compound, symmetry, method, atomic volume [Å^3/atom]
HfZr3Mn4Rh4Ge4, P-43m, HSE06, 15
Ga6SbAs5, P31m, PET-MAD-S 1.6 (machine-learned potential), 24